First-principles data

RbSrAs (space group #129)
functional: DFT-r2SCAN
energy of formation: -1.0 eV per atom

BeZnCdTe3 (space group #9)
functional: DFT-PBEsol
volume: 28 Å³ per atom

MgCu2O4 (space group #88)
functional: DFT-PBEsol
remark: without LO-TO splitting
top optical phonon: 694 cm⁻¹

Mg2CdO3 (space group #164), (10-10) biaxial strain, ε = -0.8%
functional: DFT-PBEsol
remark: without LO-TO splitting
top optical phonon: 586 cm⁻¹

YMn2Ga2C (space group #123), -3% [100] uniaxial strain, lateral dimensions fixed
functional: DFT-HSE06
lowest optical phonon at the zone centre (negative if imaginary): 142.6 cm⁻¹

Ti3S5O (space group #157)
functional: rVV10
calculated band gap: 0.4 eV

rhombohedral BiFeO3 (space group R3c)
functional: DSH
calculated band gap: 4.4 eV

Na3In3SeS5 (space group #157), external pressure of 1 GPa
functional: GW (G₀W₀@HSE06)
calculated smallest direct gap: 3.428 eV

ZnTe (space group #181), (11-20) biaxial strain, ε = -2.4%
functional: bond-order (force field)
remark: doubtful: it relaxed to a cell whose proportions differ from the given one's by over 8%
lowest optical phonon at the zone centre (negative if imaginary): 22.93 cm⁻¹

InAl4SbP4 (space group #8)
functional: DFT-HSE06
volume: 23 Å³ per atom

LiYTe2 (space group #160)
functional: rVV10
elastic Debye temperature: 96.83 K

MgAgPtZn (space group #216)
functional: DFT-PBEsol
volume: 15 Å³ per atom